Computed values

## CoAl (space group #221), isotropic in-plane tensile strain, (110) orientation, out-of-plane lattice spacing optimized
r²SCAN results
remark: run without spin, though a magnetic state lies lower at the highest stress
minimum Co–Al distance at maximum stress among atoms that are neighbors in the unstrained crystal: 2.43 Å
longest Co-Al distance at maximum stress among pairs that are neighbours in the undeformed lattice: 2.76 Å